compound; space group; method; density [g/cm³]; energy above competing phases [meV/atom]; cohesive energy [eV/atom]; states at Fermi level [per eV per atom]
AcMgGa2; Pnma; r²SCAN; 6.43; 23; 3.30; 0.47